First-principles data

ordered CuIn0.5Ga0.5O2 (P-3m1) (uniaxial strain ∥ [1-100]: +2.4%) was studied in DFT-PBEsol (remark: without LO-TO splitting), where its highest-frequency Γ mode without LO–TO splitting equals 722 cm⁻¹.
Pd3Fe (I4/mmm) was studied in MEAM (force field) (remark: without LO-TO splitting), where its highest-frequency Γ mode without LO–TO splitting equals 195 cm⁻¹.
ordered Ba0.5Sr0.5ZrO3 (Pmm2) was studied in MACE-MPA-0 (machine-learned potential) (remark: without LO-TO splitting), where its highest-frequency Γ mode without LO–TO splitting equals 747 cm⁻¹.
Within DFT-PBEsol, CaI2 (Pnnm) (uniaxial strain ∥ [010]: -0.8%) (remark: without LO-TO splitting) is found to have a highest-frequency Γ mode without LO–TO splitting of 194 cm⁻¹.
Within PBE+D3(BJ), ordered W0.5Mo0.5Se2 (P-6m2) (+1.2% (0001) biaxial strain) (remark: without LO-TO splitting) is found to have a highest-frequency Γ mode without LO–TO splitting of 345 cm⁻¹.
Within DFT-PBE, InAlO3 (P63/mmc) (remark: without LO-TO splitting) is found to have a highest-frequency Γ mode without LO–TO splitting of 738 cm⁻¹.
CuInSSe (Pmm2) (uniaxial strain ∥ [100]: -2.25%) was studied in DFT (r2SCAN) (remark: without LO-TO splitting), where its highest-frequency Γ mode without LO–TO splitting equals 290 cm⁻¹.
Within DFT-PBEsol, TaHf2C3 (P-3m1) (remark: without LO-TO splitting) is found to have a highest-frequency Γ mode without LO–TO splitting of 662 cm⁻¹.